Simulation summary

| formula | space group | system | functional | remark | γ_surf [J m⁻²] |
|---|---|---|---|---|---|
| Lu2CoRu3(10-11) | R-3m, no. 166 | - | DFT (r2SCAN) | - | 2.2 |
| CuZnGaS3(101) | C222_1, no. 20 | - | DFT (r2SCAN) | - | 0.6 |
| TiRe | Pm-3m | (111) surface | DFT (r2SCAN) | - | 3.1 |
| HfTiMnNiSi2(10-1) | P2_1/m, no. 11 | - | r²SCAN+rVV10 | - | 2.5 |
| InGaGeTe(012) | Pmma, no. 51 | - | r²SCAN+rVV10 | - | 0.6 |
| Th2PaAuAs2(01-13) | P-3m1, no. 164 | - | r²SCAN+rVV10 | - | 1.3 |
| NbWO4(011) | P2_1, no. 4 | - | DFT (r2SCAN) | may be polar | 1.5 |
| PdGaAl | R-3m | (02-21) surface | DFT (r2SCAN) | - | 1.1 |
| V2GaC | P63/mmc | (20-21) surface | DFT (r2SCAN) | - | 2.2 |
| Ti6Sn2O(112) | I4/mmm, no. 139 | - | DFT (r2SCAN) | - | 1.6 |
| thallous oxide(01-12) | P-3m1, no. 164 | - | r²SCAN+rVV10 | - | 0.3 |
| LiAgF4(100) | C2/m, no. 12 | - | DFT (r2SCAN) | - | 0.3 |
| Tl4In2Se5(110) | Pna2_1, no. 33 | - | r²SCAN+rVV10 | - | 0.4 |
| CoO2H | Pbcn | (111) surface, no spin | r²SCAN+rVV10 | may be polar | 1.9 |
| Ce3HfO8(111) | Pm-3m, no. 221 | - | DFT (r2SCAN) | - | 0.8 |
| Ti2CrMn | Fm-3m | (210) surface | DFT (r2SCAN) | - | 2.1 |